Simulation summary

[rev-vdW-DF2] SiH2I2 adsorbed on Ni/Si-terminated NiSi(111) precovered with 7.8 Ni per nm², 1.16 nm² cell (remark: this method missed its lab check on clean surfaces; the surface itself rearranges; an adsorbate has partly split; an adsorbed state may be short-lived; it may split as it lands): adsorption energy (negative if bound) = -3.72 eV